Calculated properties

r²SCAN run on wurtzite CdS (P63mc), Ti substituting for Cd, 25% Ti finished: a-axis length = 4.140 angstrom, unit cell dimension c = 6.702 angstrom, mean dopant-site bond length (CN = 4) = 2.482 angstrom, atomic volume change ΔΩ/Ω_0 = -2.080 %
r²SCAN run on B2 RhIn finished: a-axis length = 3.204 angstrom, ρ = 10.99 g/cm^3, average nearest-neighbor distance = 2.775 angstrom, mean Rh–neighbor distance (8 nearest neighbors) = 2.775 angstrom; vs measured: a = 3.2 Å (CsCl type (B2))
DFT-LDA run on CuSbSe (P2₁3), As substituting for Sb, 1-in-8 replacement finished: DOS near E_F (about ±0.4 eV) = 0.458 states/eV per atom
DFT-LDA run on TaSn₂ (P3₂12), As substituting for Sn, 1-in-18 replacement (remark: doubtful: it includes the strain energy of another functional's geometry) finished: substitution energy E_sub = -0.12 eV
DFT-LDA run on WP₂ (tungsten diphosphide) (Cmc2₁), Sn substituting for P (4-fold site), 1-in-24 replacement (remark: doubtful: it includes the strain energy of another functional's geometry) finished: substitution energy E_sub = 2.21 eV
GGA-PBEsol run on Y5Pd4In (P4/mmm), (101) surface, 10.3 Å film finished: DOS near E_F (about ±0.2 eV) = 0.654 states/eV per atom
r²SCAN run on In₄PAsBi₂ (Amm2) finished: heat of formation = -0.16 eV per atom
HSE run on Sc₉In₃N₂ (P-3m1), Bi substituting for In (site 2 of 2), 1-in-6 replacement finished: DOS near E_F (about ±0.4 eV) = 0.684 states/eV per atom
r2SCAN+D3(BJ) run on SnSSe (P6₃mc), nanosheet, 4 layers thick finished: energy of cleavage = 0.31 J/m²
r²SCAN run on Cd₂Zn₃SSe₄ (C2), Li substituting for Zn (next to 1 S and 3 Se), 1-in-9 replacement finished: a-axis length = 12.92 angstrom, cell parameter along the b axis = 5.777 angstrom, unit cell dimension c = 9.120 angstrom, mean dopant-site bond length (CN = 4) = 2.481 angstrom, atomic volume change ΔΩ/Ω_0 = -0.009 %
HSE run on Z phase (NbCrN), W substituting for Cr, 1-in-8 replacement finished: DOS near E_F (about ±0.4 eV) = 0.280 states/eV per atom
HSE run on InAl2PSb2 (P3m1), (11-20) surface, 4.3 Å film finished: theoretical energy band gap = 2.25 eV